With r²SCAN, we obtain for tetragonal Ti₃Pt₃Ge₂Sn (space group I4̄m2, tetragonal) (remark: doubtful) an electron effective mass of 0.62 m_e. Calculations on triclinic Cu₂InGaTe₂Se₂ (space group P1, triclinic) with r²SCAN yield a volume of 25.9 Å³/atom.